DFT results

Formula, Symmetry, Case, Functional, Result
PdSiTe, F-43m, on the lattice of PdGeTe, PBEsol+DMFT, largest long-lived d-shell local moment in the paramagnetic state 0.017 Bohr magnetons; largest instantaneous d-shell moment m_inst 0.745 Bohr magnetons; mass enhancement m*/m 1.013
Al1 C1 Mo1 Ta1, "P-6m2, No. 187", -, PBEsol+DMFT, largest long-lived d-shell local moment in the paramagnetic state 0.078 Bohr magnetons; largest instantaneous d-shell moment m_inst 1.748 Bohr magnetons; mass enhancement m*/m 1.063
Co1 Ge1 Ti1, "P-62m, No. 189", under uniaxial strain of -3.6% in the [11-20] direction, PBEsol+DMFT, largest long-lived d-shell local moment in the paramagnetic state 0.243 Bohr magnetons; largest instantaneous d-shell moment m_inst 1.615 Bohr magnetons; mass enhancement m*/m 1.371
cubic perovskite SrNbO3, -, -, PBEsol+DMFT, largest long-lived d-shell local moment in the paramagnetic state 0.167 Bohr magnetons; largest instantaneous d-shell moment m_inst 1.492 Bohr magnetons; mass enhancement m*/m 1.222
Si2 Ti1, "Cmcm, No. 63", using the ZrSi2 cell parameters, PBEsol+DMFT, largest long-lived d-shell local moment in the paramagnetic state 0.086 Bohr magnetons; largest instantaneous d-shell moment m_inst 1.633 Bohr magnetons; mass enhancement m*/m 1.133
Co1 Si2, "I4/mcm, No. 140", -, PBEsol+DMFT, largest long-lived d-shell local moment in the paramagnetic state 0.069 Bohr magnetons; largest instantaneous d-shell moment m_inst 1.320 Bohr magnetons; mass enhancement m*/m 1.153
Nb2 O12 Sc5, "C2/m, No. 12", "-1.5% biaxial strain in (100), no Poisson relaxation", PBEsol+DMFT, largest long-lived d-shell local moment in the paramagnetic state 0.088 Bohr magnetons; largest instantaneous d-shell moment m_inst 1.413 Bohr magnetons; mass enhancement m*/m 1.108
Cu1 Rh2, "I4/mmm, No. 139", -, PBEsol+DMFT, largest long-lived d-shell local moment in the paramagnetic state 0.186 Bohr magnetons; largest instantaneous d-shell moment m_inst 1.286 Bohr magnetons; mass enhancement m*/m 1.230
Al3 Ru1, "P4/nmm, No. 129", -, PBEsol+DMFT, largest long-lived d-shell local moment in the paramagnetic state 0.204 Bohr magnetons; largest instantaneous d-shell moment m_inst 1.399 Bohr magnetons; mass enhancement m*/m 1.248
Ge1 Sb1 V1, "I4mm, No. 107", using the VGeAs cell parameters, PBEsol+DMFT, largest long-lived d-shell local moment in the paramagnetic state 0.155 Bohr magnetons; largest instantaneous d-shell moment m_inst 1.850 Bohr magnetons; mass enhancement m*/m 1.209
As1 Nb1, "I4_1md, No. 109", -, PBEsol+DMFT, largest long-lived d-shell local moment in the paramagnetic state 0.019 Bohr magnetons; largest instantaneous d-shell moment m_inst 1.732 Bohr magnetons; mass enhancement m*/m 1.091
Hf2Ta3NbC6, P-3m1, -, PBEsol+DMFT, largest long-lived d-shell local moment in the paramagnetic state 0.000 Bohr magnetons; largest instantaneous d-shell moment m_inst 1.662 Bohr magnetons; mass enhancement m*/m 1.013
stannite-type CuMn2InSe4, I-42m, -0.75% biaxial strain in the (001) plane, PBEsol+DMFT, largest long-lived d-shell local moment in the paramagnetic state 4.807 Bohr magnetons; largest instantaneous d-shell moment m_inst 4.827 Bohr magnetons
Rh3NiGa2, P-3m1, +1.5% shear strain between [0001] and [11-20], PBEsol+DMFT, largest long-lived d-shell local moment in the paramagnetic state 0.578 Bohr magnetons; largest instantaneous d-shell moment m_inst 1.190 Bohr magnetons; mass enhancement m*/m 1.826
CsCl-type RhAl, -, under biaxial strain of +2% in the (111) plane, PBEsol+DMFT, largest long-lived d-shell local moment in the paramagnetic state 0.022 Bohr magnetons; largest instantaneous d-shell moment m_inst 1.126 Bohr magnetons; mass enhancement m*/m 1.076
O2 V1, "Pnnm, No. 58", using the MnO2 cell parameters, PBEsol+DMFT, largest long-lived d-shell local moment in the paramagnetic state 0.650 Bohr magnetons; largest instantaneous d-shell moment m_inst 1.566 Bohr magnetons; mass enhancement m*/m 2.064